Q: What does HSE06 ΔSCF on r2SCAN+rVV10 geometries give for a surface Hf atom (bonded to 7 O; 2.2 Å below the surface's top heavy atom; one of 2 alike) of bare non-crystalline HfO$_{2}$ (remark: its lab check passed, but had no case like this; one small patch, and a learned potential made the glass; less sure for a transition metal in a compound)?
A: The core-level Hf 4f7/2 binding-energy shift (relative to the substrate's own line) is 0.26 eV.